Calculations on a pair made of B incorporated on the C sublattice and Al incorporated on the Si sublattice (BC–AlSi) in 4H-silicon carbide (4H polytype, charge +1, spin 1/2, on the hexagonal site of Si and the quasi-cubic site of C, about Cs symmetry, nucleus: Si with 4 C at 1.88 to 1.89 Å, 4.74 Å from the atom with the most spin, mean of 2 alike) with PBEsol on HSE06 geometries (remark: this charge is never the stable one; probably depends on the cell's size) yield a net spin within the atom's Voronoi cell of 0.007 electrons. Calculations on C on O's site next to F on O's site in HfO2 (Pca21) (charge 0, spin 1/2, on the O site with 3 Hf at a mean 2.10 Å and the O site with 4 Hf at a mean 2.18 Å, about C1 symmetry, nucleus: Hf with 6 O at 2.04 to 2.29 Å and 1 C at 2.23 Å, 2.23 Å from the atom with the most spin) with r²SCAN on HSE06 geometries (remark: this charge is never the stable one; the electron may be partly the host's own) yield a net spin within the atom's Voronoi cell of 0.050 electrons.